According to r2SCAN, Ca4GaSn3 [Pmm2] has a number of electrons in occupied 4s states per Ga atom of 1.5, a normalized first moment of the occupied Ga 4s projected density of states about EF of -5.86 eV, a number of electrons in occupied 4p states per Ga atom of 2.9, a normalized first moment of the occupied Ga 4p projected density of states about EF of -1.69 eV, a number of electrons in occupied 5s states per Sn atom of 1.6 and a normalized first moment of the occupied Sn 5s projected density of states about EF of -7.44 eV.